First-principles data

Formula, Symmetry, System, Functional, Remark, Result
orthorhombic Sn₈CuAu, "C222, No. 21", -2.4% biaxial strain in the (100) plane, r2SCAN, -, density of states N(E) averaged over approximately E_F ± 0.2 eV 0.388 states/eV per atom
Fe2Pt3AuNi2, Pmm2, -, PBE, -, density of states N(E) averaged over approximately E_F ± 0.2 eV 0.895 states/eV per atom; spin polarization P close to the Fermi level -59.38 %; maximum local spin moment 3.155 μB
monoclinic PtNiGeSi, "Pm, No. 6", -, r2SCAN, -, density of states N(E) averaged over approximately E_F ± 0.2 eV 0.251 states/eV per atom
SrNb2C2, P2/m, "+2% biaxial strain in the (010) plane, other dimensions held", TPSS, -, density of states N(E) averaged over approximately E_F ± 0.2 eV 0.612 states/eV per atom
monoclinic NiPtIr₂Si₄, "Pm, No. 6", -2% biaxial strain in the (001) plane, PBE, -, density of states N(E) averaged over approximately E_F ± 0.2 eV 0.202 states/eV per atom
L11 PtCu, -, -, PBE, -, density of states N(E) averaged over approximately E_F ± 0.2 eV 0.434 states/eV per atom; Fermi velocity averaged over the Fermi surface 7.293 10⁵ m/s
cubic MoRu, "Pm3̄m, No. 221", -, r2SCAN, -, density of states N(E) averaged over approximately E_F ± 0.2 eV 1.189 states/eV per atom; Fermi velocity averaged over the Fermi surface 4.755 10⁵ m/s; spin polarization P close to the Fermi level 27.82 %; maximum local spin moment 0.661 μB
trigonal niobium disulphide (NbS₂), "P3̄m1, No. 164", +2% biaxial strain in the (0001) plane, GFN1-xTB (tight binding), -, density of states N(E) averaged over approximately E_F ± 0.2 eV 1.200 states/eV per atom; Fermi velocity averaged over the Fermi surface 1.838 10⁵ m/s; mean in-plane normal stress in the tension-positive convention 2.346 GPa
cubic Pt₇Li, "Fm3̄m, No. 225", -0.8% uniaxial strain along [110], PBE, -, "density of states N(E) averaged over approximately E_F ± 0.2 eV 1.145 states/eV per atom; energy difference ΔE with respect to the unstrained lattice 0.746 meV/atom; σ (uniaxial, tension positive) -2.012 GPa"
CuSnAl2S5, P3m1, -, rev-vdW-DF2, -, density of states N(E) averaged over approximately E_F ± 0.2 eV 0.319 states/eV per atom
orthorhombic TaTiSiGe, "Pmmm, No. 47", "-4.5% biaxial strain in the (001) plane, other dimensions held", vdW-DF-cx, "doubtful: the average over energy may be far from the value at the Fermi level itself, and can even change the other way", density of states N(E) averaged over approximately E_F ± 0.2 eV 0.471 states/eV per atom
Rb2PdAgF6, I4/mmm, -2% uniaxial strain along [001], PW91, -, "density of states N(E) averaged over approximately E_F ± 0.2 eV 0.397 states/eV per atom; energy difference ΔE with respect to the unstrained lattice 1.417 meV/atom; σ (uniaxial, tension positive) -1.363 GPa"
hexagonal TaYSe₄, "P6̄m2, No. 187", -, r2SCAN+rVV10, -, density of states N(E) averaged over approximately E_F ± 0.2 eV 1.065 states/eV per atom
HfTaSe4, -, "sheet, -1.5% biaxial strain in its plane", PBEsol+SOC, -, density of states N(E) averaged over approximately E_F ± 0.2 eV 0.387 states/eV per atom
cubic Co₄NbW, "F4̄3m, No. 216", -, LAK, -, density of states N(E) averaged over approximately E_F ± 0.2 eV 0.786 states/eV per atom; spin polarization P close to the Fermi level -6.05 %; maximum local spin moment 1.803 μB
trigonal TaScSe₂Te₂, "P3m1, No. 156", -2% uniaxial strain along [11-20], rev-vdW-DF2, "doubtful: the k-mesh, or the interpolation on it, may be too coarse", density of states N(E) averaged over approximately E_F ± 0.2 eV 0.637 states/eV per atom